First-principles data

cubic Y2O3 (Ia-3), Hf on Y's site next to Si on Y's site, charge 0, on the Y site with 6 O at 2.25 to 2.33 Å, atom: Hf with 6 O at 2.03 to 2.23 Å, part of the defect | HSE06 ΔSCF on r2SCAN geometries (remark: such values missed their lab check, which had only other elements; the frozen core may make Hf's shifts 10 to 20% too large) | Hf 4f BE shift referenced to the hafnium-on-yttrium defect with charge +1: -0.63 eV
monoclinic HfO₂(001)/amorphous SiO₂ stack, Hf atom (bonded to 6 O at 1.95 to 2.32 Å; 3.4 Å from the defect's centre; 1.4 Å into the monoclinic HfO2 from the interface) at an O vacancy with added 2 H (charge +4; 0.1 Å into the amorphous SiO2 from the interface) in a stack | HSE06 ΔSCF (remark: atoms' shifts narrowly missed their lab check; one small model of the interface; the passivant doesn't stay bonded at the defect; the frozen core made Hf's shifts 21% too large in test molecules) | Hf 4f core-electron binding energy (CEBE) minus its mean inside the monoclinic HfO₂ without the defect: 1.94 eV
non-crystalline HfO₂ on top of a single WS₂ monolayer, Hf atom (bonded to 6 O at 1.96 to 2.30 Å; 1.9 Å from the defect's centre; 2.2 Å into the amorphous HfO2 from the interface) at an O vacancy (charge +2; 1.1 Å into the amorphous HfO2 from the interface) in a stack | r2SCAN ΔSCF on HSE06+D3(BJ) geometries (remark: atoms' shifts narrowly missed their lab check; one small model of the interface; atoms move off their sites; the defect has rebonded away from its first site; the frozen core made Hf's shifts 21% too large in test molecules) | Hf 4f binding energy shift relative to the average inside the defect-free amorphous HfO₂: 0.71 eV
hafnium zirconium oxide (HfZrO₄) (Pc, no. 7), nearest-neighbor V_O–Sr_Hf pair, polar orthorhombic phase, Hf and Zr in alternate (001) planes, charge -2, on the O site with 2 Hf at 2.04 to 2.13 Å and 1 Zr at 2.17 Å, atom: Hf with 6 O at 2.03 to 2.24 Å, 2.2 Å from the defect | PBEsol ΔSCF on r2SCAN geometries (remark: such values missed their lab check, which had only other elements; the frozen core may make Hf's shifts 10 to 20% too large) | Hf 4f core-electron binding energy shift (ΔCEBE) relative to the pristine lattice: -0.80 eV
alpha-quartz GeO2 (P3121), Hf on Ge's site next to a vacancy of Ge, charge 0, atom: Hf with 5 O at 1.94 to 2.74 Å, part of the defect | HSE06 ΔSCF on r2SCAN geometries (remark: such values missed their lab check, which had only other elements; the frozen core may make Hf's shifts 10 to 20% too large) | Hf 4f BE shift referenced to the hafnium-on-germanium defect with charge 0: 0.42 eV
o-Hf₀.₅Zr₀.₅O₂(100)/a-SiO₂ heterostructure, Hf atom (bonded to 6 O at 2.04 to 2.21 Å; 2.1 Å from the defect's centre; 4.0 Å into the orthorhombic Hf0.5Zr0.5O2 from the interface) at an O vacancy (charge 0; 4.5 Å into the orthorhombic Hf0.5Zr0.5O2 from the interface) in a stack | HSE06 ΔSCF (remark: atoms' shifts narrowly missed their lab check; one small model of the interface; the alloy is an ordered stand-in; the frozen core made Hf's shifts 21% too large in test molecules) | Hf 4f core-level binding-energy shift relative to the mean line inside the defect-free orthorhombic Hf₀.₅Zr₀.₅O₂: -0.65 eV